Calculated properties

[r²SCAN molecular dynamics] initially bare amorphous HfO₂, then with 0.8 HCl per nm² added, recoil ejection of HfCl from the surface, HfCl launched outward along the surface normal with 25.37 eV, all its atoms at one velocity, 5 Hf-O surface bonds, Hf 2.21 Å below the highest atom, 1.19 nm² cell at 0 K, single run, the outgoing fragment being the kicked atoms with any ligands still hanging on, minus any that broke away (remark: may be off, as the trajectory didn't conserve energy well; a learned potential made the glass): magnetic moment within the departing fragment's atomic spheres (at 11.8 fs) = 0.00 μB, magnetic moment within the departing fragment's atomic spheres (at 22.3 fs) = 0.00 μB, magnetic moment within the departing fragment's atomic spheres (at 34.3 fs) = 0.00 μB, magnetic moment within the departing fragment's atomic spheres (at 47.8 fs) = 0.00 μB, magnetic moment within the departing fragment's atomic spheres (at 62.8 fs) = 0.00 μB, magnetic moment within the departing fragment's atomic spheres (at 80.8 fs) = 0.00 μB
[r²SCAN molecular dynamics] α-Al₂O₃(0001), clean to start with, with oxygen replaced by 2 chlorine atoms at 2.9 per nm², recoil ejection of AlCl from the surface, kick along the outward normal to the group fragment of 1 Al and 1 Cl as a whole, which has 2 Al-O and 2 Al-Cl bonds to the surface and whose Al lies 1.64 Å below the highest atom, 1.37 nm² cell at 0 K, one trajectory after a recoil of 9.496 eV, the departing fragment being the kicked atoms with any ligands that hung on them, less any that have broken away (remark: may be off, as the trajectory didn't conserve energy well): magnetic moment within the departing fragment's atomic spheres (at 104.2 fs) = 0.00 μB, magnetic moment within the departing fragment's atomic spheres (at 127.23 fs) = 0.00 μB, magnetic moment within the departing fragment's atomic spheres (at 149.17 fs) = 0.00 μB
[r²SCAN molecular dynamics] amorphous SiO₂ (1.4 free OH nm⁻²), recoil ejection of Si(OH) from the surface, Si(OH) launched outward along the surface normal with 20.29 eV, all its atoms at one velocity, 3 Si-O surface bonds, Si 1.05 Å below the highest atom, 1.45 nm² cell at 0 K, single run, the outgoing fragment being the kicked atoms with any ligands still hanging on, minus any that broke away (remark: a learned potential made the glass): magnetic moment within the departing fragment's atomic spheres (at 90.88 fs) = 0.01 μB, magnetic moment within the departing fragment's atomic spheres (at 126.61 fs) = 0.03 μB
[r²SCAN molecular dynamics] monolayer of MoS2, then modified (S replaced by Cl: 2.9 per nm²), recoil ejection of MoCl from the surface, kick along the outward normal to the group MoCl as a whole with ligands that it shared with its neighbours, which has 4 Mo-S, 1 Mo-Cl and 2 Cl-Mo bonds to the surface and whose Mo lies 1.90 Å below the highest atom, 1.40 nm² cell at 0 K, one trajectory after a recoil of 14.76 eV, the departing fragment being the kicked atoms with any ligands that hung on them, less any that have broken away: magnetic moment within the departing fragment's atomic spheres (at 125.67 fs) = 3.48 μB, magnetic moment within the departing fragment's atomic spheres (at 151.87 fs) = 3.74 μB, magnetic moment within the departing fragment's atomic spheres (at 183.35 fs) = 3.65 μB, magnetic moment within the departing fragment's atomic spheres (at 230.36 fs) = 3.41 μB, magnetic moment within the departing fragment's atomic spheres (at 287.92 fs) = 2.88 μB, magnetic moment within the departing fragment's atomic spheres (at 351.61 fs) = 2.78 μB
[r²SCAN molecular dynamics] reconstructed a-InGaZnO₄ surface with OH, where Br has displaced OH at 5.2 per square nanometre, recoil ejection of GaBr from the surface, kick along the outward normal to the group GaBr as a whole with ligands that it shared with its neighbours, which has 4 Ga-O and 1 Br-In bonds to the surface and whose Ga lies 2.33 Å below the highest atom, 1.16 nm² cell at 0 K, one trajectory after a recoil of 16.91 eV, the departing fragment being the kicked atoms with any ligands that hung on them, less any that have broken away (remark: a learned potential made the glass): magnetic moment within the departing fragment's atomic spheres (at 11.8 fs) = 0.00 μB, magnetic moment within the departing fragment's atomic spheres (at 23.8 fs) = 0.00 μB, magnetic moment within the departing fragment's atomic spheres (at 37.3 fs) = 0.00 μB, magnetic moment within the departing fragment's atomic spheres (at 50.8 fs) = 0.00 μB, magnetic moment within the departing fragment's atomic spheres (at 65.8 fs) = 0.00 μB, magnetic moment within the departing fragment's atomic spheres (at 80.8 fs) = 0.00 μB